Simulation summary

At the r2SCAN level, the 189Os Mössbauer spectrum of tetragonal V8Os [I4/mmm] shows an Os quadrupole coupling constant of 6.51 mm/s, an osmium electric field gradient (Vzz) of 9.13 ×10²¹ V/m² and an EFG asymmetry (Os) of 0.00.
At the r2SCAN level, Sr2Pt2Zn3 [C2/m] shows a platinum electric field gradient (Vzz) of 25.7 ×10²¹ V/m² and an EFG asymmetry (Pt) of 0.67.
At the r2SCAN + spin-orbit coupling level, Zr3NbCo8 [R3m] shows a Nb orbital moment for magnetization along the a axis of -0.010 μB.
At the r2SCAN level, rhombohedral Na4Rh3IrS8 [R-3m] shows an iridium electric field gradient (Vzz) of 9.57 ×10²¹ V/m², an EFG asymmetry (Ir) of 0.00, an Ir quadrupolar coupling constant CQ (absolute value) of 189 MHz and a max. NQR freq. (Ir) of 94.4 MHz.
At the r2SCAN+rVV10 level, Sr4PS2 [Cmcm] shows a number of electrons in occupied 3p states per P atom of 4.9, an occupied P 3p band center relative to the valence band maximum of -1.99 eV, a number of electrons in occupied 3p states per S atom of 5.4 and an occupied S 3p band center relative to the valence band maximum of -3.89 eV.
At the r2SCAN+rVV10 level, the Cu3VSe4(110)/InGaP2(112) [zincblende (110)] interface shows a work of interfacial separation of 0.75 J m-2 and an interfacial dipole shift of 1.34 eV.
According to r2SCAN, trigonal Cs3Na2LaF9 [P-3m1] has a Curie temperature of 63 K, a spin-wave stiffness coefficient of 153 meV Å² and an A_exch of 0.21 pJ/m.
According to r2SCAN, NiAuGa [C2/m] has a gold electric field gradient (Vzz) of -18.1 ×10²¹ V/m² and an EFG asymmetry (Au) of 0.35.
According to r2SCAN+rVV10, monoclinic Ba12PtAu5 [C2/m] has a platinum electric field gradient (Vzz) of -0.61 ×10²¹ V/m² and an EFG asymmetry (Pt) of 0.15.
At the r2SCAN level, Ba2PtH6 [Cmce] (at 300 K) shows a percentage contribution of tunneling to thermal conductivity of 6.
At the r2SCAN level, tetragonal CaAuGa5 [P4/mmm] shows an Au quadrupolar coupling constant CQ (absolute value) of 33.2 MHz and a max. NQR freq. (Au) of 16.6 MHz.
At the r2SCAN+rVV10 level, monoclinic La6CAs2 [P21/c] shows a ρλ along the worst axis of 89.4 ×10⁻¹⁶ Ω m².
According to r2SCAN, amorphous Co86P14 (remark: a learned potential made the glass) has a Young's modulus E of 140.692 GPa.
According to r2SCAN + spin-orbit coupling, tetragonal TaMn4Ni15 [P4/mmm] has a magnetocrystalline anisotropy constant of -0.20 MJ/m³ and an anisotropy energy E_ani of -0.020 meV per magnetic atom.
At the r2SCAN with HSE06 band edges level, a Gd-on-Cu substitution in tetragonal Cu2AlBS4 [I-4] (2c position, (x, y, z) = (0, 0.5, 0.25)) (remark: 4f levels left out) shows a (-/2-) CTL below the CBM of 0.09 eV.
According to r2SCAN+rVV10 with dielectric-dependent hybrid r2SCAN band edges, the ZnSnAs2(100)/GaSb(100) interface, coincidence cell 2 (remark: not checked against measurements) has a valence band offset of ZnSnAs2 with respect to GaSb of -0.37 eV.
According to r2SCAN, the 197Au Mössbauer spectrum of Ca3AuAl3Si2 [P-62m] has an Au quadrupole splitting of 0.16 mm/s, a gold electric field gradient (Vzz) of 1.49 ×10²¹ V/m² and an EFG asymmetry (Au) of 0.00.
At the HSE06 + spin-orbit coupling level, hole carriers in trigonal Ca2Bi2Se5 [P-3m1] shows a 600 K Seebeck coefficient when doped to 1e+21 carriers per cubic centimeter of 57 μV K⁻¹.
At the r2SCAN level, the 193Ir Mössbauer spectrum of tetragonal EuIrAl4Si2 [P4/mmm] shows an Ir quadrupole splitting of -0.05 mm/s, an iridium electric field gradient (Vzz) of -0.33 ×10²¹ V/m² and an EFG asymmetry (Ir) of 0.00.
According to r2SCAN+rVV10 with HSE06 band edges, a Mg-on-Cu substitution in I-Cu2WS4 has an unpaired electron number in the q = -1 state of 2.
At the r2SCAN level, orthorhombic La2Ga [Immm] shows an EFG asymmetry (La) of 0.57 and an EFG asymmetry (Ga) of 0.60.
According to r2SCAN+rVV10, the Ni3Sn4(100)/Sr2Ge(001) interface (remark: this method failed a lab check: work of separation) has a work of interfacial separation of 1.35 J m-2.
At the r2SCAN level, orthorhombic BaIrIn3 [Pnma] shows an iridium electric field gradient (Vzz) of -2.02 ×10²¹ V/m² and an EFG asymmetry (Ir) of 0.73.
According to r2SCAN+U, orthorhombic CaNi2(O2)(PO4)2 [Fddd] has a dNN(O–O) of 1.26 angstrom, a shortest P–O distance of 1.54 angstrom, a shortest Ni–O distance of 1.97 angstrom and a shortest Ca–O distance of 2.47 angstrom.
At the r2SCAN level, the 197Au Mössbauer spectrum of tetragonal Nb8Au [I4/mmm] shows an Au quadrupole splitting of 1.49 mm/s, a gold electric field gradient (Vzz) of 14.1 ×10²¹ V/m² and an EFG asymmetry (Au) of 0.00.
At the r2SCAN level, the 193Ir Mössbauer spectrum of orthorhombic Zr3NiIr2GaAl2 [Amm2] shows an Ir quadrupole splitting of 6.65 mm/s, an iridium electric field gradient (Vzz) of 43.0 ×10²¹ V/m² and an EFG asymmetry (Ir) of 0.15.
According to r2SCAN, triclinic Li4FeN2 [P-1] has an electron effective mass m* of 1.80 m0.
At the r2SCAN level, the 197Au Mössbauer spectrum of monoclinic Ag3AuZn [C2/m] shows an Au quadrupole splitting of -0.70 mm/s, a gold electric field gradient (Vzz) of -5.92 ×10²¹ V/m² and an EFG asymmetry (Au) of 0.87.
According to r2SCAN, monoclinic Y6Pt2AsSe3 [C2/m] has an arsenic electric field gradient (Vzz) of 1.73 ×10²¹ V/m² and an EFG asymmetry (As) of 0.78.
At the r2SCAN level, rhombohedral CaPtAu2Ga4 [R-3m] shows a platinum electric field gradient (Vzz) of -3.63 ×10²¹ V/m² and an EFG asymmetry (Pt) of 0.00.
According to r2SCAN+rVV10, monoclinic K2HgZn2Se4 [C2/m] has a mercury electric field gradient (Vzz) of 43.8 ×10²¹ V/m² and an EFG asymmetry (Hg) of 0.05.
At the r2SCAN level, the 197Au Mössbauer spectrum of tetragonal SrPd2AuGe [P4/nmm] shows an Au quadrupole splitting of -2.61 mm/s, a gold electric field gradient (Vzz) of -24.6 ×10²¹ V/m² and an EFG asymmetry (Au) of 0.00.